Ca2Ir2ZnSn3 (Cm) by r²SCAN -> imaginary dielectric function ε<sub>2</sub> (interband only) at 0.5 eV 55, imaginary dielectric function ε<sub>2</sub> (interband only) at 0.75 eV 40, imaginary dielectric function ε<sub>2</sub> (interband only) at 1 eV 24, imaginary dielectric function ε<sub>2</sub> (interband only) at 1.25 eV 19, imaginary dielectric function ε<sub>2</sub> (interband only) at 1.5 eV 19, imaginary dielectric function ε<sub>2</sub> (interband only) at 2 eV 12
Ca-Zn-In-Ga compound Ca<sub>2</sub>Zn<sub>4</sub>In<sub>3</sub>Ga (P-4m2, no. 115) by r²SCAN -> imaginary dielectric function ε<sub>2</sub> (interband only) at 3 eV 18, imaginary dielectric function ε<sub>2</sub> (interband only) at 5 eV 4.4
PtAuGe<sub>3</sub> (platinum gold germanide) (C2/m, no. 12) by r²SCAN -> imaginary dielectric function ε<sub>2</sub> (interband only) at 0.5 eV 76, imaginary dielectric function ε<sub>2</sub> (interband only) at 0.75 eV 56, imaginary dielectric function ε<sub>2</sub> (interband only) at 1 eV 49, imaginary dielectric function ε<sub>2</sub> (interband only) at 1.25 eV 39, imaginary dielectric function ε<sub>2</sub> (interband only) at 1.5 eV 27, imaginary dielectric function ε<sub>2</sub> (interband only) at 2 eV 24
Mg4HfPt15 (P4/mmm) by r²SCAN -> imaginary dielectric function ε<sub>2</sub> (interband only) at 3 eV 16, imaginary dielectric function ε<sub>2</sub> (interband only) at 5 eV 6.7
Ni-Cu-Al compound Ni<sub>4</sub>CuAl<sub>3</sub> (P4/mmm, no. 123) by r²SCAN -> imaginary dielectric function ε<sub>2</sub> (interband only) at 0.5 eV 41, imaginary dielectric function ε<sub>2</sub> (interband only) at 0.75 eV 28, imaginary dielectric function ε<sub>2</sub> (interband only) at 1 eV 23, imaginary dielectric function ε<sub>2</sub> (interband only) at 1.25 eV 20, imaginary dielectric function ε<sub>2</sub> (interband only) at 1.5 eV 18, imaginary dielectric function ε<sub>2</sub> (interband only) at 2 eV 11
Zr-Pd-Al compound ZrPd<sub>9</sub>Al<sub>2</sub> (P4/mmm, no. 123) by r²SCAN -> imaginary dielectric function ε<sub>2</sub> (interband only) at 3 eV 13, imaginary dielectric function ε<sub>2</sub> (interband only) at 5 eV 6.5
Ta-Nb compound Ta<sub>2</sub>Nb<sub>3</sub> (Fmmm, no. 69) by r²SCAN -> imaginary dielectric function ε<sub>2</sub> (interband only) at 3 eV 19, imaginary dielectric function ε<sub>2</sub> (interband only) at 5 eV 20
Li-Pt-In compound Li<sub>3</sub>Pt<sub>2</sub>In<sub>3</sub> (R3m, no. 160) by r²SCAN -> imaginary dielectric function ε<sub>2</sub> (interband only) at 0.5 eV 71, imaginary dielectric function ε<sub>2</sub> (interband only) at 0.75 eV 53, imaginary dielectric function ε<sub>2</sub> (interband only) at 1 eV 27, imaginary dielectric function ε<sub>2</sub> (interband only) at 1.25 eV 12, imaginary dielectric function ε<sub>2</sub> (interband only) at 1.5 eV 7.2, imaginary dielectric function ε<sub>2</sub> (interband only) at 2 eV 3.4
W-Cr-Co compound WCrCo<sub>2</sub> (P4/mmm, no. 123) by r²SCAN -> imaginary dielectric function ε<sub>2</sub> (interband only) at 3 eV 26, imaginary dielectric function ε<sub>2</sub> (interband only) at 5 eV 11
Y-Rh-Pt compound Y<sub>2</sub>RhPt (Amm2, no. 38) by r²SCAN -> imaginary dielectric function ε<sub>2</sub> (interband only) at 3 eV 13, imaginary dielectric function ε<sub>2</sub> (interband only) at 5 eV 6.8
HfZr<sub>2</sub>TiO (hafnium zirconium titanium oxide) (P4/mmm, no. 123) by r²SCAN -> imaginary dielectric function ε<sub>2</sub> (interband only) at 3 eV 13, imaginary dielectric function ε<sub>2</sub> (interband only) at 5 eV 9.0
CaHfAsP (R3m) by r²SCAN -> imaginary dielectric function ε<sub>2</sub> (interband only) at 3 eV 6.3, imaginary dielectric function ε<sub>2</sub> (interband only) at 5 eV 10